amorphous InGaZnO4 (cooled at 270 K/ps), In atom (neighbours O at 2.13, 2.15, 2.16, 2.18, 2.19 and 2.50 Å; nearest metal Zn at 2.98 Å; 4.76 Å from the defect) at an O vacancy (charge +1; the missing O was bonded to 1 In and 2 Zn; nearest metals Zn at 1.7 Å, In at 1.9 Å, Zn at 2.3 Å, In at 3.3 Å and Zn at 3.3 Å) by HSE06 on r2SCAN geometries (remark: not checked against measurements; a learned potential made the glass; it may ionize in a larger cell; this method's Ga and In couplings were 30 to 70% too small in two measured radicals; the isotropic part lacks core polarization; this form is never the stable one in HSE06) → isotropic hyperfine constant A_iso of ¹¹⁵In 119 MHz, smallest-magnitude eigenvalue of the In-115 hyperfine matrix 116 MHz, A_mid(¹¹⁵In) (hyperfine principal value of intermediate magnitude) 116 MHz, A_max(¹¹⁵In) (hyperfine principal value of largest magnitude) 124 MHz